Comparing methods with experiment: density

Er5Si3 (P63/mcm). In the lab it is 8.267 g/cm³ (X-ray). Calculations give 8.12 g/cm³ with DFT (r2SCAN) and 8.22 g/cm³ with r²SCAN+rVV10.

Sr(BrO3)2·H2O (C2/c). Experiment gives 3.773 g/cm³ and 3.77 g/cm³ (298 K). Calculations give 3.91 g/cm³ with r²SCAN+rVV10 and 3.8 g/cm³ with DFT (r2SCAN).

dolomite CaMg(CO3)2 (R-3). In the lab it is 2.84 g/cm³ (dolomite, 298 K, approximate). Calculations give 2.85 g/cm³ with hybrid DFT (HSE06), 2.85 g/cm³ with PBE0 and 2.88 g/cm³ with DFT (r2SCAN).

Cs2TlVF6 (Fm-3m). Experiment gives 5.38 g/cm³ (elpasolite, powder). Calculations give 5.36 g/cm³ with r²SCAN+U, 5.1 g/cm³ with DFT-PBE and 5.37 g/cm³ with DFT (r2SCAN).

AlCl3·6H2O (R-3c). In the lab it is 1.66 g/cm³ (single crystal). Calculations give 1.74 g/cm³ with r²SCAN+rVV10.

KAu(CN)2 (R-3). In the lab it is 3.452 g/cm³ (298 K). Calculations give 3.58 g/cm³ with DFT (r2SCAN) and 3.306 g/cm³ with DFT-PBE.

cubic GaP. Experiment gives 4.136 g/cm³ (zincblende), 4130 kg/m³, or 4.13 g/cm³ (cubic -43m) and 4.138 g/cm³ (cubic, 300 K). Calculations give 4.01 g/cm³ with DFT-PBE, 4.257 g/cm³ with DFT (LDA) and 4.13 g/cm³ with DFT (r2SCAN).

Ba10Al3Ge7 (P63/mcm). In the lab it is 4.77 g/cm³ (direct density measurement). Calculations give 4.72 g/cm³ with DFT (r2SCAN).

PtS2 (P-3m1). Measurements give 7.66 g/cm³ (298 K), 7.85 g/cm³ (300 K) and 7.83 g/cm³. Calculations give 8.42 g/cm³ with HSE06+D3, 8.17 g/cm³ with vdW-DF-cx and 8.315 g/cm³ with PBE+D3(BJ).

TiF4 (Pnma). In the lab it is 2.798 g/cm³ (293.7 K) and 2.8 g/cm³ (298 K). Calculations give 3.07 g/cm³ with r²SCAN+rVV10.

Al4SiC4 (P63mc). Experiment gives 3.03 g/cm³ (hexagonal). Calculations give 3.05 g/cm³ with r²SCANh, 3.047 g/cm³ with hybrid DFT (HSE06) and 3.03 g/cm³ with DFT (r2SCAN).

ErAgTe2 (P3m1). In the lab it is 7.8 g/cm³ (trigonal, CuScS2 type, single crystal, X-ray). Calculations give 6.97 g/cm³ with hybrid DFT (HSE06), 7.12 g/cm³ with optB86b-vdW and 7.01 g/cm³ with DFT (r2SCAN).

orthorhombic PbZrO3. Measurements give 8.3 g/cm³. Calculations give 8 g/cm³ with DFT (r2SCAN), 8.03 g/cm³ with hybrid DFT (HSE06) and 8.03 g/cm³ with PBE0.

NaHSO4·H2O (Cc). Experiment gives 2100 kg/m³, or 2.1 g/cm³ (298 K). Calculations give 2.15 g/cm³ with DFT (r2SCAN), 2.01 g/cm³ with DFT-PBE and 2.22 g/cm³ with r²SCAN+rVV10.

K2GeF6 (P-3m1). Measurements give 3.32 g/cm³. Calculations give 3.32 g/cm³ with hybrid DFT (HSE06), 3.61 g/cm³ with r²SCAN+rVV10 and 3.18 g/cm³ with DFT-PBE.

Co2B (I4/mcm). In the lab it is 8.05 g/cm³ (tetragonal), 8100 kg/m³, or 8.1 g/cm³ and 8.048 g/cm³ (X-ray). Calculations give 8.765 g/cm³ with DFT (LDA), 8.19 g/cm³ with DFT-PBE and 8.503 g/cm³ with DFT-PBEsol.